Relaxed structures from a DFT study of these cases:
- a 2-atom In cluster on bare Ge(100), with buckled dimers (p(2×2))
- a single In adatom on bare Ge(100), with buckled dimers (p(2×2))
- a 3-atom In cluster on bare Ge(100), with buckled dimers (p(2×2))
- a 4-atom In cluster on bare Ge(100), with buckled dimers (p(2×2))
- a 5-atom In cluster on bare Ge(100), with buckled dimers (p(2×2))
- a 6-atom In cluster on bare Ge(100), with buckled dimers (p(2×2))

They can include metastable forms and reference structures, such as a clean host or a free molecule. Learned potentials proposed many of the starting structures, and made any amorphous part.

A slab (Ge56H16In3, net moment 1 μB), relaxed in rev-vdW-DF2 with the first 32 atoms held:
75
Lattice="11.3135 0 0 0 11.3135 0 0 0 28.2" pbc="T T F"
H 3.683 0.842 2.007
H 9.322 0.855 2
H 4.815 1.974 2.007
H 10.459 1.992 2
H 0.855 3.665 2
H 6.499 3.683 2.007
H 1.992 4.802 2
H 7.63 4.815 2.007
H 3.665 6.512 2
H 9.34 6.499 2.007
H 4.802 7.648 2
H 10.472 7.63 2.007
H 0.842 9.34 2.007
H 6.512 9.322 2
H 1.974 10.472 2.007
H 7.648 10.459 2
Ge 2.828 0 2.938
Ge 8.485 0 2.938
Ge 0 2.828 2.938
Ge 5.657 2.828 2.938
Ge 2.828 5.657 2.938
Ge 8.485 5.657 2.938
Ge 0 8.485 2.938
Ge 5.657 8.485 2.938
Ge 1.414 1.414 4.352
Ge 7.071 1.414 4.352
Ge 4.243 4.242 4.352
Ge 9.899 4.242 4.352
Ge 1.414 7.071 4.352
Ge 7.071 7.071 4.352
Ge 4.243 9.899 4.352
Ge 9.899 9.899 4.352
Ge 11.281 0.026 5.796
Ge 8.5 2.793 5.797
Ge 2.803 2.858 5.801
Ge 0.034 5.645 5.792
Ge 5.643 5.653 5.784
Ge 2.835 8.463 5.794
Ge 8.485 8.502 5.796
Ge 5.679 11.307 5.796
Ge 4.279 1.465 7.18
Ge 7.065 4.221 7.177
Ge 9.924 7.068 7.186
Ge 1.362 9.865 7.173
Ge 9.888 1.409 7.325
Ge 1.409 4.251 7.322
Ge 4.225 7.036 7.267
Ge 7.105 9.924 7.282
Ge 2.796 0.03 8.497
Ge 8.569 5.568 8.556
Ge 5.654 2.846 8.672
Ge 5.707 8.428 8.657
Ge 11.28 8.505 8.668
Ge 8.456 0.027 8.839
Ge 11.255 2.885 8.785
Ge 2.828 5.665 8.817
Ge 4.199 9.895 9.922
Ge 7.199 6.984 9.994
Ge 1.448 1.389 10.059
Ge 7.116 1.598 10.247
Ge 1.319 7.088 10.205
Ge 9.726 4.19 10.264
Ge 4.349 4.282 10.251
Ge 9.873 9.832 10.253
Ge 5.12 0.477 11.265
Ge 3.294 2.338 11.431
Ge 2.37 9.019 11.388
Ge 6.34 5.135 11.497
Ge 10.721 6.133 11.496
Ge 0.506 10.865 11.453
Ge 8.888 7.962 11.6
Ge 8.103 3.212 11.953
In 6.492 7.462 12.945
In 4.536 9.69 12.996
In 2.251 0.623 13.349

A slab (Ge56H16In3), relaxed in PBEsol with the first 32 atoms held:
75
Lattice="11.3135 0 0 0 11.3135 0 0 0 28.2" pbc="T T F"
H 3.683 0.842 2.007
H 9.322 0.855 2
H 4.815 1.974 2.007
H 10.459 1.992 2
H 0.855 3.665 2
H 6.499 3.683 2.007
H 1.992 4.802 2
H 7.63 4.815 2.007
H 3.665 6.512 2
H 9.34 6.499 2.007
H 4.802 7.648 2
H 10.472 7.63 2.007
H 0.842 9.34 2.007
H 6.512 9.322 2
H 1.974 10.472 2.007
H 7.648 10.459 2
Ge 2.828 0 2.938
Ge 8.485 0 2.938
Ge 0 2.828 2.938
Ge 5.657 2.828 2.938
Ge 2.828 5.657 2.938
Ge 8.485 5.657 2.938
Ge 0 8.485 2.938
Ge 5.657 8.485 2.938
Ge 1.414 1.414 4.352
Ge 7.071 1.414 4.352
Ge 4.243 4.242 4.352
Ge 9.899 4.242 4.352
Ge 1.414 7.071 4.352
Ge 7.071 7.071 4.352
Ge 4.243 9.899 4.352
Ge 9.899 9.899 4.352
Ge 5.662 0.003 5.763
Ge 11.28 0.016 5.765
Ge 8.515 2.787 5.769
Ge 2.799 2.867 5.772
Ge 0.033 5.639 5.761
Ge 5.646 5.658 5.759
Ge 2.85 8.452 5.764
Ge 8.462 8.52 5.766
Ge 4.254 1.461 7.125
Ge 7.048 4.191 7.107
Ge 9.915 7.084 7.095
Ge 1.401 9.883 7.099
Ge 4.239 7.041 7.234
Ge 7.079 9.939 7.238
Ge 9.901 1.395 7.279
Ge 1.414 4.265 7.277
Ge 2.775 0.047 8.443
Ge 8.537 5.588 8.411
Ge 0.001 8.476 8.542
Ge 5.664 2.827 8.577
Ge 5.65 8.497 8.621
Ge 0.001 2.83 8.712
Ge 8.428 0.046 8.76
Ge 2.888 5.621 8.754
Ge 7.167 7.002 9.847
Ge 4.16 9.98 9.9
Ge 1.628 1.546 10.084
Ge 9.695 4.135 10.064
Ge 1.487 7.178 10.102
Ge 9.881 9.831 10.082
Ge 7.063 1.571 10.174
Ge 4.255 4.094 10.159
Ge 10.642 6.258 10.779
Ge 0.731 10.726 10.821
Ge 5.026 0.612 11.234
Ge 6.311 5.044 11.166
Ge 8.927 7.943 11.391
Ge 2.438 9.029 11.485
Ge 3.268 2.408 11.77
Ge 8.063 3.269 11.768
In 6.711 7.145 12.837
In 4.796 9.82 12.861
In 5.299 8.109 15.222

A slab (Ge56H16In3), relaxed in rev-vdW-DF2 with the first 32 atoms held:
75
Lattice="11.3135 0 0 0 11.3135 0 0 0 28.2" pbc="T T F"
H 3.683 0.842 2.007
H 9.322 0.855 2
H 4.815 1.974 2.007
H 10.459 1.992 2
H 0.855 3.665 2
H 6.499 3.683 2.007
H 1.992 4.802 2
H 7.63 4.815 2.007
H 3.665 6.512 2
H 9.34 6.499 2.007
H 4.802 7.648 2
H 10.472 7.63 2.007
H 0.842 9.34 2.007
H 6.512 9.322 2
H 1.974 10.472 2.007
H 7.648 10.459 2
Ge 2.828 0 2.938
Ge 8.485 0 2.938
Ge 0 2.828 2.938
Ge 5.657 2.828 2.938
Ge 2.828 5.657 2.938
Ge 8.485 5.657 2.938
Ge 0 8.485 2.938
Ge 5.657 8.485 2.938
Ge 1.414 1.414 4.352
Ge 7.071 1.414 4.352
Ge 4.243 4.242 4.352
Ge 9.899 4.242 4.352
Ge 1.414 7.071 4.352
Ge 7.071 7.071 4.352
Ge 4.243 9.899 4.352
Ge 9.899 9.899 4.352
Ge 5.664 0 5.793
Ge 11.282 0.013 5.792
Ge 8.513 2.79 5.801
Ge 2.801 2.866 5.801
Ge 0.03 5.643 5.792
Ge 5.649 5.657 5.792
Ge 2.852 8.452 5.796
Ge 8.461 8.519 5.798
Ge 4.257 1.459 7.182
Ge 7.052 4.194 7.178
Ge 9.914 7.086 7.162
Ge 1.401 9.885 7.16
Ge 9.9 1.39 7.328
Ge 1.415 4.267 7.328
Ge 4.246 7.045 7.294
Ge 7.069 9.928 7.297
Ge 2.783 0.046 8.529
Ge 8.534 5.6 8.523
Ge 0.003 8.485 8.637
Ge 5.658 2.827 8.671
Ge 5.651 8.492 8.73
Ge 8.422 0.039 8.836
Ge 0.003 2.825 8.783
Ge 2.892 5.622 8.831
Ge 7.157 6.994 10.01
Ge 4.153 9.982 10.035
Ge 1.622 1.545 10.19
Ge 9.698 4.108 10.186
Ge 1.484 7.164 10.216
Ge 9.858 9.828 10.215
Ge 7.068 1.561 10.286
Ge 4.245 4.1 10.28
Ge 10.643 6.233 10.965
Ge 0.706 10.728 10.99
Ge 5.025 0.614 11.386
Ge 6.298 5.046 11.356
Ge 8.904 7.949 11.595
Ge 2.442 9.01 11.652
Ge 3.234 2.437 11.928
Ge 8.085 3.227 11.93
In 6.655 7.121 13.109
In 4.793 9.86 13.12
In 5.321 8.195 15.578

A slab (Ge56H16In4), relaxed in r2SCAN+rVV10 with the first 32 atoms held:
76
Lattice="11.3135 0 0 0 11.3135 0 0 0 28.2" pbc="T T F"
H 3.683 0.842 2.007
H 9.322 0.855 2
H 4.815 1.974 2.007
H 10.459 1.992 2
H 0.855 3.665 2
H 6.499 3.683 2.007
H 1.992 4.802 2
H 7.63 4.815 2.007
H 3.665 6.512 2
H 9.34 6.499 2.007
H 4.802 7.648 2
H 10.472 7.63 2.007
H 0.842 9.34 2.007
H 6.512 9.322 2
H 1.974 10.472 2.007
H 7.648 10.459 2
Ge 2.828 0 2.938
Ge 8.485 0 2.938
Ge 0 2.828 2.938
Ge 5.657 2.828 2.938
Ge 2.828 5.657 2.938
Ge 8.485 5.657 2.938
Ge 0 8.485 2.938
Ge 5.657 8.485 2.938
Ge 1.414 1.414 4.352
Ge 7.071 1.414 4.352
Ge 4.243 4.242 4.352
Ge 9.899 4.242 4.352
Ge 1.414 7.071 4.352
Ge 7.071 7.071 4.352
Ge 4.243 9.899 4.352
Ge 9.899 9.899 4.352
Ge 11.28 0.013 5.76
Ge 8.514 2.803 5.767
Ge 2.791 2.873 5.763
Ge 0.01 5.652 5.765
Ge 5.658 5.656 5.77
Ge 2.867 8.447 5.754
Ge 8.465 8.516 5.771
Ge 5.67 11.292 5.755
Ge 4.249 1.442 7.065
Ge 7.072 4.205 7.125
Ge 9.887 7.075 7.119
Ge 1.421 9.888 7.061
Ge 4.258 7.05 7.241
Ge 9.9 1.408 7.259
Ge 1.392 4.272 7.261
Ge 7.077 9.917 7.25
Ge 2.792 0.032 8.404
Ge 5.658 2.78 8.497
Ge 8.482 5.66 8.508
Ge 0.045 8.476 8.496
Ge 8.438 0.054 8.737
Ge 11.3 2.837 8.713
Ge 2.866 5.635 8.72
Ge 5.658 8.491 8.675
Ge 4.151 9.998 9.884
Ge 1.624 1.533 10.036
Ge 4.226 4.036 10.003
Ge 7.089 6.99 10.036
Ge 9.943 9.862 10.011
Ge 7.031 1.556 10.131
Ge 9.682 4.134 10.083
Ge 1.504 7.195 10.102
Ge 10.713 6.205 10.859
Ge 0.744 10.734 10.86
Ge 6.125 5.01 11.221
Ge 5.014 0.573 11.267
Ge 9.006 7.99 11.304
Ge 2.504 9.039 11.51
Ge 3.26 2.441 11.696
Ge 7.996 3.249 11.74
In 4.939 9.903 13.016
In 5.648 6.476 13.312
In 7.872 8.524 13.667
In 5.671 8.428 15.506

A slab (Ge56H16In4), relaxed in r2SCAN+rVV10 with the first 32 atoms held:
76
Lattice="11.3135 0 0 0 11.3135 0 0 0 28.2" pbc="T T F"
H 3.683 0.842 2.007
H 9.322 0.855 2
H 4.815 1.974 2.007
H 10.459 1.992 2
H 0.855 3.665 2
H 6.499 3.683 2.007
H 1.992 4.802 2
H 7.63 4.815 2.007
H 3.665 6.512 2
H 9.34 6.499 2.007
H 4.802 7.648 2
H 10.472 7.63 2.007
H 0.842 9.34 2.007
H 6.512 9.322 2
H 1.974 10.472 2.007
H 7.648 10.459 2
Ge 2.828 0 2.938
Ge 8.485 0 2.938
Ge 0 2.828 2.938
Ge 5.657 2.828 2.938
Ge 2.828 5.657 2.938
Ge 8.485 5.657 2.938
Ge 0 8.485 2.938
Ge 5.657 8.485 2.938
Ge 1.414 1.414 4.352
Ge 7.071 1.414 4.352
Ge 4.243 4.242 4.352
Ge 9.899 4.242 4.352
Ge 1.414 7.071 4.352
Ge 7.071 7.071 4.352
Ge 4.243 9.899 4.352
Ge 9.899 9.899 4.352
Ge 11.302 0.013 5.763
Ge 8.512 2.793 5.769
Ge 2.794 2.861 5.754
Ge 0.002 5.642 5.759
Ge 5.65 5.667 5.766
Ge 2.864 8.46 5.772
Ge 8.45 8.516 5.764
Ge 5.676 11.304 5.764
Ge 4.224 1.42 7.082
Ge 7.098 4.244 7.108
Ge 9.897 7.099 7.091
Ge 1.412 9.882 7.102
Ge 1.396 4.248 7.235
Ge 9.881 1.373 7.256
Ge 4.279 7.073 7.258
Ge 7.057 9.91 7.26
Ge 2.831 0.018 8.477
Ge 5.649 2.828 8.467
Ge 8.491 5.675 8.496
Ge 11.31 8.486 8.477
Ge 11.294 2.799 8.668
Ge 2.801 5.697 8.663
Ge 5.676 8.511 8.757
Ge 8.504 11.24 8.762
Ge 1.454 1.346 9.994
Ge 4.181 4.151 9.991
Ge 9.877 4.314 9.986
Ge 1.417 7.221 9.985
Ge 6.991 1.452 10.053
Ge 7.323 7.196 10.114
Ge 9.923 9.678 10.094
Ge 4.015 9.828 10.086
Ge 6.257 5.125 10.808
Ge 4.842 0.66 10.976
Ge 0.59 10.67 11.232
Ge 7.959 3.361 11.275
Ge 11.001 6.089 11.311
Ge 3.079 2.509 11.496
Ge 2.367 8.828 11.683
Ge 9.084 7.962 11.791
In 0.736 4.038 12.754
In 11.109 0.763 13.257
In 9.09 3.164 13.68
In 11.309 2.702 15.405

A slab (Ge56H16In4), relaxed in r2SCAN+rVV10 with the first 32 atoms held:
76
Lattice="11.3135 0 0 0 11.3135 0 0 0 28.2" pbc="T T F"
H 3.683 0.842 2.007
H 9.322 0.855 2
H 4.815 1.974 2.007
H 10.459 1.992 2
H 0.855 3.665 2
H 6.499 3.683 2.007
H 1.992 4.802 2
H 7.63 4.815 2.007
H 3.665 6.512 2
H 9.34 6.499 2.007
H 4.802 7.648 2
H 10.472 7.63 2.007
H 0.842 9.34 2.007
H 6.512 9.322 2
H 1.974 10.472 2.007
H 7.648 10.459 2
Ge 2.828 0 2.938
Ge 8.485 0 2.938
Ge 0 2.828 2.938
Ge 5.657 2.828 2.938
Ge 2.828 5.657 2.938
Ge 8.485 5.657 2.938
Ge 0 8.485 2.938
Ge 5.657 8.485 2.938
Ge 1.414 1.414 4.352
Ge 7.071 1.414 4.352
Ge 4.243 4.242 4.352
Ge 9.899 4.242 4.352
Ge 1.414 7.071 4.352
Ge 7.071 7.071 4.352
Ge 4.243 9.899 4.352
Ge 9.899 9.899 4.352
Ge 5.683 0 5.754
Ge 11.273 0.017 5.758
Ge 8.512 2.792 5.764
Ge 2.808 2.871 5.758
Ge 0.032 5.633 5.764
Ge 5.634 5.661 5.757
Ge 2.832 8.455 5.754
Ge 8.477 8.511 5.758
Ge 4.255 1.447 7.087
Ge 7.043 4.198 7.099
Ge 9.941 7.101 7.098
Ge 1.384 9.883 7.087
Ge 4.208 7.036 7.219
Ge 7.103 9.936 7.219
Ge 9.902 1.409 7.268
Ge 1.416 4.243 7.268
Ge 2.761 0.067 8.372
Ge 8.525 5.617 8.381
Ge 5.659 2.823 8.555
Ge 0.006 8.483 8.555
Ge 5.633 8.508 8.551
Ge 0.037 2.791 8.708
Ge 2.833 5.638 8.756
Ge 8.503 11.308 8.756
Ge 7.115 7.028 9.785
Ge 4.143 9.998 9.779
Ge 1.511 1.317 10.04
Ge 9.847 4.295 9.956
Ge 7.001 1.447 10.112
Ge 4.266 4.124 10.119
Ge 1.381 7.141 10.112
Ge 10.018 9.876 10.119
Ge 6.204 5.208 11.211
Ge 8.934 7.938 11.211
Ge 5.054 0.458 11.262
Ge 8.022 3.357 11.347
Ge 10.785 6.119 11.347
Ge 2.37 9.088 11.262
Ge 3.255 2.308 11.522
Ge 0.52 10.887 11.522
In 4.646 9.495 12.742
In 6.73 7.412 12.782
In 8.985 5.156 13.204
In 2.389 0.439 13.525

A slab (Ge56H16In4), relaxed in r2SCAN+rVV10 with the first 32 atoms held:
76
Lattice="11.3135 0 0 0 11.3135 0 0 0 28.2" pbc="T T F"
H 3.683 0.842 2.007
H 9.322 0.855 2
H 4.815 1.974 2.007
H 10.459 1.992 2
H 0.855 3.665 2
H 6.499 3.683 2.007
H 1.992 4.802 2
H 7.63 4.815 2.007
H 3.665 6.512 2
H 9.34 6.499 2.007
H 4.802 7.648 2
H 10.472 7.63 2.007
H 0.842 9.34 2.007
H 6.512 9.322 2
H 1.974 10.472 2.007
H 7.648 10.459 2
Ge 2.828 0 2.938
Ge 8.485 0 2.938
Ge 0 2.828 2.938
Ge 5.657 2.828 2.938
Ge 2.828 5.657 2.938
Ge 8.485 5.657 2.938
Ge 0 8.485 2.938
Ge 5.657 8.485 2.938
Ge 1.414 1.414 4.352
Ge 7.071 1.414 4.352
Ge 4.243 4.242 4.352
Ge 9.899 4.242 4.352
Ge 1.414 7.071 4.352
Ge 7.071 7.071 4.352
Ge 4.243 9.899 4.352
Ge 9.899 9.899 4.352
Ge 11.29 0 5.756
Ge 8.488 2.801 5.756
Ge 2.825 2.855 5.756
Ge 0.023 5.656 5.756
Ge 5.623 5.675 5.762
Ge 2.85 8.448 5.762
Ge 8.463 8.522 5.762
Ge 5.691 11.295 5.762
Ge 4.279 1.438 7.098
Ge 7.034 4.218 7.097
Ge 9.92 7.109 7.097
Ge 1.394 9.86 7.097
Ge 9.865 1.376 7.218
Ge 1.448 4.279 7.218
Ge 4.243 7.067 7.266
Ge 7.071 9.902 7.266
Ge 8.435 5.705 8.378
Ge 2.878 11.264 8.379
Ge 0 2.828 8.544
Ge 5.657 2.828 8.56
Ge 0 8.485 8.557
Ge 5.657 8.485 8.704
Ge 2.838 5.665 8.756
Ge 8.476 11.305 8.757
Ge 1.484 1.349 9.78
Ge 9.83 4.308 9.779
Ge 7.146 6.995 9.993
Ge 4.168 9.975 9.993
Ge 6.997 1.462 10.119
Ge 4.317 4.194 10.119
Ge 1.368 7.146 10.115
Ge 9.946 9.824 10.116
Ge 3.273 2.259 11.239
Ge 8.04 3.399 11.238
Ge 10.744 6.101 11.229
Ge 0.57 10.868 11.23
Ge 5.118 0.456 11.421
Ge 6.195 5.201 11.421
Ge 8.942 7.944 11.418
Ge 2.372 9.025 11.418
In 1.04 1.781 12.776
In 10.273 3.875 12.776
In 7.994 6.147 13.366
In 3.317 10.824 13.365

A slab (Ge56H16In4), relaxed in r2SCAN+rVV10 with the first 32 atoms held:
76
Lattice="11.3135 0 0 0 11.3135 0 0 0 28.2" pbc="T T F"
H 3.683 0.842 2.007
H 9.322 0.855 2
H 4.815 1.974 2.007
H 10.459 1.992 2
H 0.855 3.665 2
H 6.499 3.683 2.007
H 1.992 4.802 2
H 7.63 4.815 2.007
H 3.665 6.512 2
H 9.34 6.499 2.007
H 4.802 7.648 2
H 10.472 7.63 2.007
H 0.842 9.34 2.007
H 6.512 9.322 2
H 1.974 10.472 2.007
H 7.648 10.459 2
Ge 2.828 0 2.938
Ge 8.485 0 2.938
Ge 0 2.828 2.938
Ge 5.657 2.828 2.938
Ge 2.828 5.657 2.938
Ge 8.485 5.657 2.938
Ge 0 8.485 2.938
Ge 5.657 8.485 2.938
Ge 1.414 1.414 4.352
Ge 7.071 1.414 4.352
Ge 4.243 4.242 4.352
Ge 9.899 4.242 4.352
Ge 1.414 7.071 4.352
Ge 7.071 7.071 4.352
Ge 4.243 9.899 4.352
Ge 9.899 9.899 4.352
Ge 11.292 0.015 5.748
Ge 8.504 2.803 5.748
Ge 2.815 2.85 5.767
Ge 0.018 5.646 5.767
Ge 5.633 5.688 5.757
Ge 2.863 8.457 5.757
Ge 8.453 8.508 5.765
Ge 5.676 11.284 5.765
Ge 4.25 1.41 7.109
Ge 7.076 4.251 7.074
Ge 9.892 7.082 7.109
Ge 1.426 9.902 7.074
Ge 9.887 1.399 7.221
Ge 1.444 4.275 7.249
Ge 4.253 7.078 7.264
Ge 7.027 9.858 7.267
Ge 5.672 2.841 8.469
Ge 8.451 5.682 8.478
Ge 0.012 8.502 8.47
Ge 2.854 11.28 8.48
Ge 0.01 2.838 8.624
Ge 2.856 5.684 8.748
Ge 8.459 11.288 8.653
Ge 5.625 8.453 8.795
Ge 1.367 1.293 9.968
Ge 7.047 1.496 9.969
Ge 9.778 4.195 9.966
Ge 9.982 9.878 9.971
Ge 4.487 4.329 10.096
Ge 7.035 6.845 10.111
Ge 1.501 7.315 10.095
Ge 4.018 9.864 10.112
Ge 3.448 2.246 10.785
Ge 10.732 6.276 10.784
Ge 5.14 0.479 11.194
Ge 8.964 7.966 11.19
Ge 8.127 3.164 11.479
Ge 0.333 10.958 11.483
Ge 6.205 5.123 11.806
Ge 2.295 9.033 11.806
In 9.444 0.964 12.588
In 6.338 0.117 13.526
In 8.598 9.165 13.518
In 8.499 0.007 15.384

A slab (Ge56H16In4), relaxed in r2SCAN+rVV10 with the first 32 atoms held:
76
Lattice="11.3135 0 0 0 11.3135 0 0 0 28.2" pbc="T T F"
H 3.683 0.842 2.007
H 9.322 0.855 2
H 4.815 1.974 2.007
H 10.459 1.992 2
H 0.855 3.665 2
H 6.499 3.683 2.007
H 1.992 4.802 2
H 7.63 4.815 2.007
H 3.665 6.512 2
H 9.34 6.499 2.007
H 4.802 7.648 2
H 10.472 7.63 2.007
H 0.842 9.34 2.007
H 6.512 9.322 2
H 1.974 10.472 2.007
H 7.648 10.459 2
Ge 2.828 0 2.938
Ge 8.485 0 2.938
Ge 0 2.828 2.938
Ge 5.657 2.828 2.938
Ge 2.828 5.657 2.938
Ge 8.485 5.657 2.938
Ge 0 8.485 2.938
Ge 5.657 8.485 2.938
Ge 1.414 1.414 4.352
Ge 7.071 1.414 4.352
Ge 4.243 4.242 4.352
Ge 9.899 4.242 4.352
Ge 1.414 7.071 4.352
Ge 7.071 7.071 4.352
Ge 4.243 9.899 4.352
Ge 9.899 9.899 4.352
Ge 5.684 11.29 5.745
Ge 11.303 0.022 5.769
Ge 8.516 2.794 5.758
Ge 2.783 2.857 5.755
Ge 0.017 5.634 5.761
Ge 5.635 5.693 5.759
Ge 2.845 8.469 5.766
Ge 8.471 8.493 5.762
Ge 4.227 1.402 7.052
Ge 7.085 4.257 7.065
Ge 9.897 7.055 7.116
Ge 1.429 9.907 7.123
Ge 7.076 9.892 7.229
Ge 9.922 1.421 7.263
Ge 1.391 4.244 7.261
Ge 4.23 7.077 7.26
Ge 5.609 2.874 8.382
Ge 2.851 0.021 8.5
Ge 8.522 5.58 8.5
Ge -0.001 8.492 8.493
Ge 2.813 5.664 8.709
Ge 5.653 8.505 8.704
Ge 8.481 11.303 8.671
Ge 11.312 2.835 8.756
Ge 6.95 1.501 9.849
Ge 1.606 1.451 10.03
Ge 4.127 4.03 10.033
Ge 7.156 7.022 9.997
Ge 9.915 9.799 10.032
Ge 9.908 4.366 10.137
Ge 1.211 6.992 10.073
Ge 4.31 10.064 10.119
Ge 6.253 4.916 10.805
Ge 2.186 9.094 10.843
Ge 0.504 10.896 11.206
Ge 8 3.229 11.323
Ge 9.047 7.83 11.333
Ge 5.145 0.731 11.399
Ge 3.199 2.426 11.715
Ge 10.895 6.038 11.752
In 7.332 1.086 12.969
In 8.565 9.34 13.417
In 10.693 0.203 13.537
In 8.592 0.098 15.499

A slab (Ge56H16In4), relaxed in PBEsol with the first 32 atoms held:
76
Lattice="11.3135 0 0 0 11.3135 0 0 0 28.2" pbc="T T F"
H 3.683 0.842 2.007
H 9.322 0.855 2
H 4.815 1.974 2.007
H 10.459 1.992 2
H 0.855 3.665 2
H 6.499 3.683 2.007
H 1.992 4.802 2
H 7.63 4.815 2.007
H 3.665 6.512 2
H 9.34 6.499 2.007
H 4.802 7.648 2
H 10.472 7.63 2.007
H 0.842 9.34 2.007
H 6.512 9.322 2
H 1.974 10.472 2.007
H 7.648 10.459 2
Ge 2.828 0 2.938
Ge 8.485 0 2.938
Ge 0 2.828 2.938
Ge 5.657 2.828 2.938
Ge 2.828 5.657 2.938
Ge 8.485 5.657 2.938
Ge 0 8.485 2.938
Ge 5.657 8.485 2.938
Ge 1.414 1.414 4.352
Ge 7.071 1.414 4.352
Ge 4.243 4.242 4.352
Ge 9.899 4.242 4.352
Ge 1.414 7.071 4.352
Ge 7.071 7.071 4.352
Ge 4.243 9.899 4.352
Ge 9.899 9.899 4.352
Ge 8.488 2.803 5.761
Ge 2.825 2.852 5.76
Ge 0.021 5.656 5.759
Ge 5.622 5.677 5.767
Ge 2.854 8.446 5.767
Ge 8.46 8.524 5.766
Ge 5.692 11.291 5.767
Ge 11.294 11.312 5.76
Ge 4.279 1.435 7.109
Ge 7.031 4.217 7.111
Ge 9.916 7.108 7.108
Ge 1.394 9.855 7.11
Ge 9.863 1.373 7.219
Ge 1.446 4.278 7.219
Ge 4.244 7.067 7.279
Ge 7.065 9.896 7.278
Ge 8.417 5.72 8.406
Ge 2.892 11.246 8.406
Ge 11.311 2.827 8.548
Ge 5.654 2.824 8.581
Ge 11.311 8.481 8.577
Ge 5.656 8.48 8.729
Ge 2.831 5.656 8.761
Ge 8.479 11.306 8.759
Ge 1.49 1.357 9.792
Ge 9.831 4.311 9.791
Ge 7.14 7.003 10.047
Ge 4.177 9.966 10.043
Ge 7.003 1.453 10.132
Ge 4.314 4.2 10.134
Ge 1.371 7.138 10.13
Ge 9.936 9.824 10.129
Ge 8.021 3.415 11.24
Ge 10.722 6.124 11.241
Ge 0.587 10.85 11.225
Ge 3.296 2.241 11.252
Ge 5.156 0.436 11.484
Ge 6.163 5.215 11.483
Ge 8.921 7.982 11.489
Ge 2.383 8.991 11.471
In 1.034 1.78 12.757
In 10.276 3.865 12.753
In 8.069 6.066 13.348
In 3.24 10.887 13.331

A slab (Ge56H16In4), relaxed in rev-vdW-DF2 with the first 32 atoms held:
76
Lattice="11.3135 0 0 0 11.3135 0 0 0 28.2" pbc="T T F"
H 3.683 0.842 2.007
H 9.322 0.855 2
H 4.815 1.974 2.007
H 10.459 1.992 2
H 0.855 3.665 2
H 6.499 3.683 2.007
H 1.992 4.802 2
H 7.63 4.815 2.007
H 3.665 6.512 2
H 9.34 6.499 2.007
H 4.802 7.648 2
H 10.472 7.63 2.007
H 0.842 9.34 2.007
H 6.512 9.322 2
H 1.974 10.472 2.007
H 7.648 10.459 2
Ge 2.828 0 2.938
Ge 8.485 0 2.938
Ge 0 2.828 2.938
Ge 5.657 2.828 2.938
Ge 2.828 5.657 2.938
Ge 8.485 5.657 2.938
Ge 0 8.485 2.938
Ge 5.657 8.485 2.938
Ge 1.414 1.414 4.352
Ge 7.071 1.414 4.352
Ge 4.243 4.242 4.352
Ge 9.899 4.242 4.352
Ge 1.414 7.071 4.352
Ge 7.071 7.071 4.352
Ge 4.243 9.899 4.352
Ge 9.899 9.899 4.352
Ge 11.296 0 5.792
Ge 2.824 2.849 5.792
Ge 8.489 2.807 5.792
Ge 0.017 5.656 5.792
Ge 5.625 5.676 5.796
Ge 2.851 8.449 5.797
Ge 8.462 8.521 5.797
Ge 5.689 11.294 5.796
Ge 4.277 1.434 7.175
Ge 7.036 4.222 7.175
Ge 9.916 7.107 7.175
Ge 1.397 9.862 7.175
Ge 9.873 1.384 7.275
Ge 1.441 4.272 7.275
Ge 4.245 7.069 7.327
Ge 7.069 9.901 7.327
Ge 8.419 5.723 8.514
Ge 2.895 11.247 8.514
Ge 0 2.828 8.656
Ge 5.657 2.828 8.668
Ge 0 8.485 8.666
Ge 8.486 0.001 8.827
Ge 2.827 5.655 8.827
Ge 5.657 8.485 8.798
Ge 1.493 1.354 9.939
Ge 9.822 4.303 9.938
Ge 7.008 1.444 10.237
Ge 4.305 4.212 10.237
Ge 7.127 7.023 10.164
Ge 1.382 7.132 10.237
Ge 9.931 9.838 10.237
Ge 4.186 9.946 10.165
Ge 3.306 2.251 11.412
Ge 8.008 3.405 11.411
Ge 10.724 6.135 11.389
Ge 0.589 10.835 11.389
Ge 5.19 0.406 11.63
Ge 6.123 5.25 11.629
Ge 8.895 8.022 11.639
Ge 2.418 8.948 11.639
In 1.049 1.766 12.973
In 10.265 3.89 12.973
In 7.969 6.159 13.606
In 3.342 10.809 13.606
